MoRuAu in I4mm by GGA-PBEsol => DOS within ~0.2 eV of EF 0.897 states/eV per atom, average electron speed at the Fermi level 2.375 10⁵ m/s
Mg2Sn2P3As in C2 by PBEsol+D3(BJ) => hole conductivity effective mass (directional harmonic mean) 0.242 m0, G_VRH 24.08 GPa, E_VRH 64.03 GPa, Poisson's ratio (Hill) 0.330, aggregate compressional wave velocity VP 4.994 km/s